Q: What does hybrid DFT (HSE06) give for S on O's site next to interstitial F in monoclinic HfO2 [P21/c] (remark: S_O–F_i(+3) can rearrange into a lower defect; S_O–F_i can rearrange into a lower defect; the host may rearrange around S_O–F_i(+3); F_i can rearrange into a lower defect)?
A: The binding energy (positive if they attract) (S_O(+4) + F_i(-1) → S_O–F_i(+3)) is 2.31 eV.